{"formula": "O_i close to the Ge(001)–HfO2 boundary", "case": "1.1 Å into the Ge from interface 1, the upper (001) face of Ge against HfO2, bonded to 2 Ge at charge +2, bonded to 1 Ge + 1 Hf at charge -2, Fermi level at the VBM of Ge, against O2 molecules", "xc": "DFT (r2SCAN)", "remark": "one site in one model; includes a wider rearrangement of the stack; its rebonding leaves an atom further out short of a bond; not converged with the cell's size; its depth differs with its charge; not checked against measurements", "defect formation energy in charge state -1 [eV]": -1.46, "defect formation energy in charge state -2 [eV]": -1.18}
{"formula": "an O vacancy near the interface of amorphous Al2O3 on monolayer MoS2", "case": "4.4 Å into the amorphous Al2O3 from interface 1, at a site bonded to 3 Al, Fermi level at the VBM of monolayer MoS2, against O2 molecules", "xc": "r2SCAN+rVV10", "remark": "one site in one model; not converged with the cell's size; not checked against measurements", "defect formation energy in charge state +1 [eV]": 4.85, "defect formation energy in charge state 0 [eV]": 7.05}
{"formula": "interstitial Si near the interface of Si4O5N2 on Si(001)", "case": "1.6 Å into the Si from interface 1, bonded to 1 N + 1 O + 1 Si at charge +2, bonded to 2 Si at charge -1, Fermi level at the VBM of Si, against Si", "xc": "HISS", "remark": "one site in one model; the defect moves or rebonds away from this site; not checked against measurements", "defect formation energy in charge state +1 [eV]": 3.00, "defect formation energy in charge state 0 [eV]": 2.06}
{"formula": "SiH2N(C(CH3)(NCH3))(CH3) on NiSi(010) with an Ni/Si-terminated surface, indexed with b < a < c", "xc": "optB88-vdW//rev-vdW-DF2", "remark": "the same calculation in rev-vdW-DF2 missed its lab check", "ΔE_form (ref. CH4(g), NH3(g), SiH4(g), H2(g)) [eV]": 1.74}
{"formula": "SiCl2OCH3* on Si-terminated ZrSi2(021) (c < a < b)", "xc": "RPBE//rev-vdW-DF2", "remark": "the same calculation in rev-vdW-DF2 missed its lab check", "formation energy referenced to gas-phase CH4, H2O, SiH4, HCl and H2 [eV]": -1.31}
{"formula": "atomic H adsorbed on Ru/Si-terminated CsCl-type RuSi(110) precovered with 10.3 H per nm²", "case": "slab cell with a surface area of 0.97 nm²", "xc": "optB88-vdW//rev-vdW-DF2", "remark": "the same calculation in rev-vdW-DF2 missed its lab check on clean surfaces; an adsorbed state may be short-lived", "energy of formation from H2(g) [eV]": 0.01, "ΔE_ads relative to the clean surface (positive = weaker adsorption) [eV]": 0.20}
{"formula": "CH adsorbed on Al-terminated γ-TiAl(110) precovered with 15.3 Al per nm²", "case": "slab cell with a surface area of 1.37 nm²", "xc": "rev-vdW-DF2", "remark": "this method missed its lab check on clean surfaces", "E_f (vs. CH4(g), H2(g)) [eV]": 1.11, "ΔE_ads relative to the clean surface (positive = weaker adsorption) [eV]": 0.42}
{"formula": "Sn on Ga's site near the interface of amorphous SiO2 on amorphous InGaZnO4 (model 2)", "case": "3.5 Å into the amorphous InGaZnO4 from interface 1, at a site bonded to 4 O, Fermi level at the VBM of amorphous InGaZnO4, against grey Sn and α-Ga", "xc": "hybrid DFT (HSE06)", "remark": "one site in one model; a hybrid's energy for a metal is a doubtful reference; not checked against measurements", "defect formation energy in charge state +1 [eV]": -0.58}
{"formula": "atomic H adsorbed on Ir(211) precovered with 1.8 CH2CHCH2 per nm²", "case": "1.09 nm² cell", "xc": "optB88-vdW//rev-vdW-DF2", "remark": "the same calculation in rev-vdW-DF2 missed its lab check on clean surfaces", "energy of formation from H2(g) [eV]": -0.71, "ΔE_ads relative to the clean surface (positive = weaker adsorption) [eV]": 0.00}
{"formula": "V_Si near the interface of HfO2 over SiO2 on Si(110)", "case": "2.8 Å into the Si from interface 1, upper (110) face of Si against SiO2, site bonded to 4 Si, EF at the Si VBM, vs. Si", "xc": "HISS", "remark": "one site in one model; includes a wider rearrangement of the stack; not checked against measurements", "defect formation energy in charge state +1 [eV]": 2.82}
{"formula": "atomic N adsorbed on Mo(110) precovered with 2.9 (CH3)3CN per nm²", "case": "1.75 nm² cell", "xc": "optB88-vdW//rev-vdW-DF2", "remark": "the same calculation in rev-vdW-DF2 missed its lab check on clean surfaces", "E_f (vs. NH3(g), H2(g)) [eV]": -1.10}
{"formula": "O interstitial near the amorphous HfO2/amorphous In3GaZn2O8 interface", "case": "0.3 Å into the amorphous In3GaZn2O8 from interface 2, bonded to 1 Hf + 1 In + 1 O at charge 0, bonded to 2 Hf + 1 In at charge -2, Fermi level at the VBM of amorphous In3GaZn2O8, against O2 molecules", "xc": "hybrid DFT (HSE06)", "remark": "one site in one model; its depth differs with its charge; not checked against measurements", "defect formation energy in charge state -2 [eV]": 5.17}
{"formula": "an O vacancy in amorphous In-Ga-Sn oxide (In:Ga:Sn = 1:1:1)", "case": "mean over sites, Fermi level at the conduction band minimum, against ½O2", "xc": "DD-PBE0", "remark": "a learned potential made the glass; not checked against measurements", "formation energy in charge state +2 [eV]": 3.11}
{"formula": "a Ge vacancy near the interface of pseudomorphic Si on Si0.75Ge0.25(001)", "case": "2.1 Å into the Si0.75Ge0.25 from interface 1, at a site bonded to 4 Si, Fermi level at the VBM of Si0.75Ge0.25, against Ge", "xc": "DFT (r2SCAN)", "remark": "one site in one model; a nearby site is lower; a lower state of another sort isn't counted; not checked against measurements", "defect formation energy in charge state 0 [eV]": 4.05, "defect formation energy in charge state -1 [eV]": 4.34}
{"formula": "CoCl on Co/Si-terminated CoSi(100) with 5.1 preadsorbed I atoms/nm²", "case": "slab cell with a surface area of 1.17 nm²", "xc": "optB88-vdW//rev-vdW-DF2", "remark": "the same calculation in rev-vdW-DF2 missed its lab check on clean surfaces; the search may have missed a lower arrangement of the layer", "formation energy with Co(s), HCl(g) and H2(g) as reference states [eV]": -0.38, "ΔE_ads relative to the clean surface (positive = weaker adsorption) [eV]": 0.54}
{"formula": "TaF on the Al-terminated (110) surface of Al3Ta precovered with 8.6 F/nm²", "case": "slab cell with a surface area of 1.4 nm²", "xc": "optB88-vdW//rev-vdW-DF2", "remark": "the same calculation in rev-vdW-DF2 missed its lab check on clean surfaces; the surface itself rearranges; the layer rearranges into a higher form than its reference, and a lower one may exist", "formation energy with Ta(s), HF(g) and H2(g) as reference states [eV]": 0.03, "ΔE_ads relative to the clean surface (positive = weaker adsorption) [eV]": 0.30}